formula; symmetry; system; theory; remark; result
La3IrNi2Zn3; P-62m; (10-10) slab, 6.2 Å slab; DFT-HSE06; -; computed band gap 0.00 eV
TiTaNbRh; P4mm; (110) slab, 9.0 Å slab; mBEEF; -; electron work function 4.25 eV
YPd3Au4; Immm; -; DFT-PBEsol; without LO-TO splitting; highest optical phonon frequency at Γ 190 1/cm
In6Se5S; P3m1; chlorine substituting for sulfur (Cl_S), site fraction 1/4; r2SCAN+D3(BJ); doubtful: the moment doesn't fit the electron count, so bands are partly filled on this k-mesh; "computed largest eigenvalue gap in the neighborhood of the Fermi level 0.671 eV; computed gap between the highest occupied and lowest unoccupied levels 0.000 eV"
Pb3S2Se; P4/mmm; tin substituting for lead (Sn_Pb) (next to 5 S and 1 Se), site fraction 1/12; r2SCAN+rVV10; doubtful: it includes the strain energy of another functional's geometry; substitution energy E_sub 0.46 eV
Ba2Sr2S3O; I4/mmm; -; DSH; -; computed band gap 4.08 eV
K2YSbTe4; P2/m; neutral yttrium on the antimony site (Y_Sb), 32-atom supercell; sX-LDA; -; "computed largest eigenvalue gap in the neighborhood of the Fermi level 1.819 eV; computed gap between the highest occupied and lowest unoccupied levels 1.819 eV"
SnGeO3; P21/c; 2D slab, 1L nanosheet; DFT-r2SCAN; -; E_vac − E_CBM 3.31 eV
NbRh; P2/m; copper substituting for rhodium (Cu_Rh) (site 2 of 2), site fraction 1/12; DFT-r2SCAN; -; "lattice constant a 4.855 Å; b-axis length 2.833 Å; unit cell dimension c 6.996 Å; ⟨dNN⟩ (dopant site, 12-fold coordination) 2.813 Å; volumetric strain based on volume per atom -0.376 %"
Pb5Se3Te2; Immm; (010) surface, 6.3 Å film; DFT-HSE06; -; E_vac − E_CBM 3.17 eV
HfNb3Ag4Ge8; I4mm; -; PET-OMat-S (machine-learned potential); -; "shear modulus (VRH average) 42.28 GPa; Young's modulus (Voigt–Reuss–Hill average) 112.8 GPa; ω_max(Γ) of the simulation cell 221.8 1/cm; HfAgGe2–NbAgGe2 mixing energy (P4/nmm endmembers as reference) 4.265 meV atom⁻¹; Hill-averaged Poisson ratio 0.334; longitudinal sound speed in the polycrystalline material 4.406 km/s"
In3TeSeS2; P-1; -; DFT-r2SCAN; -; E_form -0.59 eV per atom
α-SnO; P4/nmm; silicon substituting for tin (Si_Sn), site fraction 1/16; rev-vdW-DF2; -; substitution energy E_sub 0.16 eV
Na2HOBr; P21/m; (010) surface, 3.7 Å film; DFT (LDA); -; computed band gap 3.52 eV
MgAs2; -; (001) thin film, roughly 8 Å in thickness, outermost As sites occupied by Sb; DFT-HSE06; -; computed minimum direct band gap 1.663 eV
SrO2; Immm; (100) slab, 10.5 Å slab; DFT-HSE06; -; ionisation energy 4.13 eV
Y2ScAlN4; C2/m; (010) slab, 6.5 Å slab; DFT-PBEsol; doubtful: the cells may differ in a second way, such as a distortion that only some of them made, so their differences needn't come from the stated change; ionisation energy 3.03 eV
ScPtAgZn; -; (110) film, about 9 Å thick, with Cd for the outermost Ag; BEEF-vdW; -; electron work function 4.08 eV
CoTeI; -; neutral tellurium on the iodine site (Te_I) in a sheet, 36-atom host supercell, chemical potentials taken from the elemental phases; WC; doubtful: it includes the strain energy of another functional's geometry; ΔEf 1.16 eV
NbC; P-6m2; -; DFT-HSE06; -; density of states within about 0.4 eV of the Fermi energy 0.616 states/eV per atom
MgZnCd4S2Se4; Cm; -; DFT-r2SCAN; -; average volume per atom 26.1 Å³ per atom
CdHg2Zn2Te5; C2; (100) slab, 20.0 Å slab; DFT-r2SCAN; -; E_vac − E_CBM 4.47 eV
IrAl2O6; P42/mnm; zinc substituting for aluminum (Zn_Al), site fraction 1/8; DFT-HSE06; -; substitution energy E_sub 6.03 eV
Lu5Si3O; Fmmm; -; r2SCAN+D4; -; density of states within about 0.4 eV of the Fermi energy 0.560 states/eV per atom